formula & case & functional & remark & result \\
\hline
isolated slab with 5 metal-atom layers built from bulk P21/c HfO₂ in the (-111) orientation & with 1 × (O added as a peroxide) on each face per 44 Å² cell & r2SCAN+rVV10 & not checked against measurements & mean bond length of surface oxygen with 2 cation neighbours 1.97 Å; mean net Bader charge of surface O coordinated to 2 metal atoms -1.21 e; mean bond length of surface oxygen with 3 cation neighbours 2.09 Å; mean net Bader charge of surface O coordinated to 3 metal atoms -1.31 e; mean bond length of surface oxygen with 4 cation neighbours 2.20 Å; mean net Bader charge of surface O coordinated to 4 metal atoms -1.35 e \\
substrate-free ZrO₂ film 6 cation layers thick, cut parallel to the (110) plane of the tetragonal P42/nmc crystal & indexed on a 3.6 × 3.6 × 5.2 Å cell, with 1 H2O taken up on each face per 26 Å² cell & r2SCAN+rVV10 & not checked against measurements; it may have no barrier to the lower form; sensitive to the arrangement of H; only metastable & mean cation–O bond length for 2-coordinate O on the higher-vacuum-level side 2.02 Å; average Bader charge of O bonded to 2 cations at the surface with the higher vacuum level -1.25 e; mean cation–O bond length for 3-coordinate O on the higher-vacuum-level side 2.16 Å; average Bader charge of O bonded to 3 cations at the surface with the higher vacuum level -1.36 e; average bond length d of OH with 2 cation neighbors on the higher-vacuum-level side 2.19 Å; avg. Bader charge of 2-fold cation-coordinated OH on the slab face with higher E_vac -0.69 e \\
a free-standing (010) film of 8 cation layers cut from polar orthorhombic (Pca21) Hf0.5Zr0.5O2 & polar axis c, Hf and Zr in alternate planes, bare & r2SCAN+rVV10 & not checked against measurements & mean bond length of surface oxygen with 2 cation neighbours 1.98 Å; mean net Bader charge of surface O coordinated to 2 metal atoms -1.23 e; mean bond length of surface oxygen with 4 cation neighbours 2.22 Å; mean net Bader charge of surface O coordinated to 4 metal atoms -1.37 e \\